Within r2SCAN+rVV10, a NbP(103) [I4_1md]/CaS(100) [Fm-3m] stack, fit 2 (remark: this method failed a lab check: work of separation) is found to have a work of separation of 0.566 J/m².
F-43m AlSb(110) on F-43m ZnTe(110) was studied in r2SCAN+rVV10 with HSE06 band edges, where its valence offset (film less substrate) equals 0.470 eV and its conduction offset (film less substrate) equals -0.00960 eV.